Computed values

Within RPBE//r²SCAN+rVV10, the reaction O-SiMe3* + Zr(NMe2)4 → O-Zr(NMe2)3* + SiMe3(NMe2) (inhibitor's displacement; following O-H* + SiMe3(NMe2) → O-SiMe3* + HNMe2; the grafted Si is bonded to one O of the surface) on OH-terminated α-cristobalite SiO₂(101), 4.9 single SiOH/nm² (1.63 nm² surface cell) (remark: not checked against measurements; includes a rearrangement after desorption; other bonds change too) is found to have a desorption energy E_des (gaseous product) of -1.92 eV.